formula; case; method; remark; dissociation energy (T = 0 K) [eV]
gas-phase dissociation GeCl(OEt)⁺ → Ge(OEt) + Cl⁺; -; ωB97M-V//ωB97X-D3(BJ); not checked against measurements; 7.76
dissociation of TiBr₃⁻ into TiBr₂ and Br⁻ in the gas phase; -; ωB97M-V//ωB97X-D3(BJ); not checked against measurements; 2.76
reaction CF₃CHFCF₃⁺(g) → CF₃CHFCF₂(g) + F⁺(g); parent molecule: 1,1,1,2,3,3,3-heptafluoropropane; ωB97M-V//ωB97X-D3(BJ); not checked against measurements; 10.50
fragmentation of gaseous SiH₂ClBr⁺ to SiHClBr⁺ and a neutral H atom; -; ωB97M-V//ωB97X-D3(BJ); not checked against measurements; 0.82
unimolecular decomposition of isolated PdBr⁺ to Pd and Br⁺; -; ωB97M-V//ωB97X-D3(BJ); "not checked against measurements; includes a large, rough spin-orbit shift"; 4.72
gas-phase dissociation SiHMe⁻ → SiH + CH3⁻; -; ωB97M-V//ωB97X-D3(BJ); not checked against measurements; 3.74
gas-phase fragmentation [SeS₂]⁺ (rearranged structure) → S⁺ + SeS; -; ωB97M-V//ωB97X-D3(BJ); not checked against measurements; 4.21
gas-phase dissociation Zr(CH2Ph)Cl3⁺ (rearranged) → ZrCl3 + CH2Ph⁺; -; ωB97M-V//ωB97X-D3(BJ); not checked against measurements; 2.31
cleavage of an isolated B(OH₂)⁺ ion into H₂O⁺ and a neutral boron atom; -; ωB97M-V//ωB97X-D3(BJ); not checked against measurements; 6.60
the gas-phase dissociation MoOS⁻ → MoO⁻ + S; -; ωB97M-V//ωB97X-D3(BJ); "not checked against measurements; a ground state's spin is unsure"; 5.89
the gas-phase dissociation SiF3(OCH2CF3)⁻ → SiF3 + OCH2CF3⁻; -; ωB97M-V//ωB97X-D3(BJ); "not checked against measurements; the ion is at best metastable"; 2.70
gas-phase dissociation AsH2(tBu)⁺ → AsH(tBu) + H⁺; -; ωB97M-V//ωB97X-D3(BJ); not checked against measurements; 8.04
gas-phase dissociation GeHMe2Cl⁺ → GeMe2Cl⁺ + H; -; ωB97M-V//ωB97X-D3(BJ); not checked against measurements; 0.57
the gas-phase dissociation B(SH)2⁺ → B(SH) + SH⁺; -; ωB97M-V//ωB97X-D3(BJ); not checked against measurements; 6.92
gas-phase dissociation GaMe2(NC4H8)⁺ → GaMe2⁺ + NC4H8; ligand: pyrrolidino; ωB97M-V//ωB97X-D3(BJ); not checked against measurements; 2.09
the gas-phase dissociation OF2⁻ (much stretched) → OF + F⁻; -; ωB97M-V//ωB97X-D3(BJ); not checked against measurements; 0.78
gas-phase dissociation LiH⁺ (in loosely held pieces) → Li + H⁺; -; ωB97M-V//ωB97X-D3(BJ); not checked against measurements; 8.17
gas-phase dissociation TeCl(OiPr)⁺ → Te(OiPr) + Cl⁺; -; ωB97M-V//ωB97X-D3(BJ); "not checked against measurements; the ion is at best metastable"; 7.57
gas-phase dissociation BCl(NMe2)⁻ → B(NMe2) + Cl⁻; -; ωB97M-V//ωB97X-D3(BJ); not checked against measurements; 0.71
the gas-phase dissociation RuMeCl2⁺ → RuCl2⁺ + CH3; -; ωB97M-V//ωB97X-D3(BJ); "not checked against measurements; a ground state's spin is unsure"; 2.40
gas-phase dissociation AlCl2(OtBu)⁺ → AlCl2⁺ + OtBu; -; ωB97M-V//ωB97X-D3(BJ); not checked against measurements; 3.08
gas-phase dissociation ReMe3⁻ → ReMe2 + CH3⁻; -; ωB97M-V//ωB97X-D3(BJ); not checked against measurements; 3.08
gas-phase dissociation MoO(OEt)⁺ → MoO⁺ + OEt; -; ωB97M-V//ωB97X-D3(BJ); "not checked against measurements; a ground state's spin is unsure; a structure keeps a stray imaginary mode"; 4.47
the gas-phase dissociation InH2F⁻ → InH2⁻ + F; -; ωB97M-V//ωB97X-D3(BJ); not checked against measurements; 4.59